Computed values

D03 Fe₃Si, Pb substitutional on Fe (next to 4 Fe and 4 Si), 1 in 24; DFT (r2SCAN); lattice constant a: 5.725 angstrom; average distance from the impurity site to the 8 nearest atoms: 2.686 angstrom; atomic volume change ΔΩ/Ω_0: 5.683 %
GeSi₂ (#38), Bi substitutional on Ge (next to 1 Ge and 3 Si), 1 in 12; optB88-vdW; calculated maximum gap around the Fermi energy: 0.322 eV; calculated ε(lowest unoccupied) − ε(highest occupied): 0.000 eV
Sr2Ti2AsSbOF2 (I4mm), Cl substituting for O, 1 in 4; hybrid DFT (HSE06); substitution energy: 4.1 eV
Mg₃Sc₁₂Zr (#123), Hf substitutional on Sc (site 2 of 5), 1 in 24; DFT (r2SCAN); substitution energy: 0.0 eV
Ag2GeSSe2 (Cmc21); hybrid DFT (HSE06); lattice constant a: 12.46 angstrom; lattice constant b: 7.251 angstrom; c lattice constant: 6.581 angstrom; ρ: 5.345 g/cm³; average nearest-neighbor distance ⟨d_NN⟩: 2.400 angstrom; closest atom–atom distance: 2.296 angstrom
Cd₄ZnS₅ (#44), (100) facet, 6.1 Å film; DFT (PBEsol); ionisation energy: 5.9 eV
ZrPd2Al5, (100) film, about 10 Å thick (on the ordered crystal's own axes), with Ga for the outermost Al; DFT (r2SCAN); N(E) within ~0.2 eV of E_F: 0.366 states/eV per atom
AgAsO₃ (#148), (11-20) facet, 9.8 Å film; hybrid DFT (HSE06); ionisation energy: 7.4 eV
BaHOCl (#62), (010) facet, 4.8 Å film; hybrid DFT (HSE06); electron affinity: 1.1 eV
Na₂LiCoH₆ (#164), neutral O in an interstitial position, 60-atom cell; r2SCAN-L; calculated maximum gap around the Fermi energy: 1.977 eV; calculated ε(lowest unoccupied) − ε(highest occupied): 1.977 eV
Zr2CuAuIn2 (P-4m2); DFT (r2SCAN); mean atomic volume: 21 Å^3/atom
TaAs2 (I4/mmm), (101) surface, 9.5 Å film; LDA (VWN) (remark: doubtful: it includes the strain energy of another functional's geometry); specific surface energy: 1.0 J m⁻²
PbPo (Fm-3m), neutral O interstitial, 32-atom cell, Po-rich; DFT (PBEsol); ΔE_f: -0.1 eV
CsNbP2O8 (C2/m), N substituting for O (site 1 of 3), 1 in 24; DSH (remark: doubtful); calculated maximum gap around the Fermi energy: 4.293 eV
Heusler FeCo₂Ge, Sb substitutional on Ge, 1 in 8; DFT (r2SCAN) (remark: doubtful); near-E_F spin polarization: -5.83 %
TiTa₃Co₇Cu (#156), Fe substitutional on Co (next to 6 Co), 1 in 21; DFT (PBEsol); substitution energy: -0.1 eV
Li₂YO₆I (#148), (11-20) facet, 10.3 Å film; HISS (remark: doubtful: it includes the strain energy of another functional's geometry); specific surface energy: 1.6 J m⁻²
Ga2AsSb (P1), neutral Sb vacancy (site 1 of 4), 48-atom cell, from the pure elements; DFT (r2SCAN) (remark: doubtful); ΔE_f: 2.9 eV
TiMo₂S₅Se, free-standing 2D crystal; GFN1-xTB (tight binding); calculated maximum gap around the Fermi energy: 0.381 eV; calculated ε(lowest unoccupied) − ε(highest occupied): 0.030 eV
Hg2Zn3S5 (Cm); hybrid DFT (HSE06); calculated maximum gap around the Fermi energy: 1.768 eV; calculated ε(lowest unoccupied) − ε(highest occupied): 1.768 eV
IrPdCuGa (#216), (110) facet, 4.2 Å film; DFT (r2SCAN); specific surface energy: 1.7 J m⁻²
Ba₃SiO₅ (#140), Ru substitutional on Si, 1 in 4; DFT (PBEsol) (remark: doubtful: differences from other cells or methods may come from unequal k-meshes, smearings or other settings); largest on-site spin moment: 0.903 μ_B
CaPbMoO₅ (#44); rev-vdW-DF2; median of the optical transition energies: 6.208 eV; ΔE_mix vs. I4mm Pb₂MoO₅ and I4mm Ca₂MoO₅: -2.154 meV/atom
Sn5Se5S (C2/m), (100) surface, 12.2 Å film; DFT (r2SCAN); specific surface energy: 0.4 J m⁻²
TiMo₃, (010)-oriented film, about 9 Å thick ({110} on the underlying cubic axes), with Nb for the outermost Ti; DFT (r2SCAN); vacuum work function: 4.6 eV
KRbNbBr2I4 (C2); vdW-DF3-opt2 (remark: doubtful: it includes the strain energy of another functional's geometry); ΔE_f: -1.3 eV per atom
CaAg₂Ga₂ (#139), Cd substitutional on Ga, 1 in 18; DFT (PBEsol); N(E) within ~0.4 eV of E_F: 0.481 states/eV per atom
akimotoite (MgSiO₃) (#148), Zr substitutional on Mg, 1 in 8; r2SCAN+D3(BJ)-ATM; substitution energy: 4.4 eV
NaAg₃HfS₄ (#215); hybrid DFT (HSE06); calculated maximum gap around the Fermi energy: 2.394 eV; calculated ε(lowest unoccupied) − ε(highest occupied): 2.394 eV
AlBNP (#156); hybrid DFT (HSE06); lattice constant a: 3.150 angstrom; c lattice constant: 5.298 angstrom; ρ: 3.019 g/cm³; average nearest-neighbor distance ⟨d_NN⟩: 1.765 angstrom; closest atom–atom distance: 1.596 angstrom
ScHf3Ir12 (P4/mmm), neutral Hf vacancy (site 2 of 2), 32-atom cell, from the pure elements; MACE-MPA-0 (machine-learned potential); ΔE_f: 5.7 eV
Ga5AlN5As (P3m1); TPSSh; calculated maximum gap around the Fermi energy: 0.311 eV; calculated ε(lowest unoccupied) − ε(highest occupied): 0.311 eV